Calculated properties

Compound, System, Functional, Remark, Result
sapphire (Al2O3), "(Y_Al + Y_Al) complex, charge +1, spin 1/2, about C1 symmetry, nucleus: Y with 8 O at 2.07 to 3.00 Å, part of the defect, 4.12 Å from the atom with the most spin", HSE06, the isotropic part lacks core polarization, ⁸⁹Y isotropic hyperfine coupling constant -11.5 MHz; axial component b of the ⁸⁹Y hyperfine tensor (where A∥ = a + 2b) -4.35 MHz
bare Ir(111), "band of the skeletal bend at CH bonded to two C and Ru (mixed with the bend of CH bonded to two C and Ir; skeletal bend at Ru bonded to five C and three Ir; the higher in wavenumber of 2 such; 2 modes per cell) at the reacting site after the step RuCp2 → Ru(C5H5)* + C5H5*, 1.0 nm² cell", r2SCAN+rVV10, such values missed their lab check in r2SCAN+rVV10; the product may have lower forms, intensity-weighted mean harmonic frequency 829 cm-1
As vacancy near the interface of pseudomorphic Al0.25Ga0.75As on GaAs(001), "GaAs side of interface 1, depth 3.5 Å, 4 Ga first neighbours", TASK, one site in one model; a metastable level in HSE06; the defect moves or rebonds away from this site; not converged with the cell's size; the same calculation in HSE06 missed its lab check, defect transition level (-1/-2) above EV of GaAs 1.00 eV; defect transition level (-2/-3) above EV of GaAs 0.57 eV
bare (110) surface of NiAl, "ordered monolayer of the amine C8H19N (R-NH2 → RNH2*, R = octyl), 3.46 molecules/nm², 2 per cell", rev-vdW-DF2, -, number of gauche dihedrals in the tail chains 0 per cell; mean number of adsorbate–substrate bonds 1 per molecule; mean bond length between adsorbate N and surface Al 2.13 angstrom